First-principles data

Q: What does r²SCAN+D3(BJ)+SOC give for CBrN [R3m]?
A: The average volume per atom is 21.7 Å^3/atom.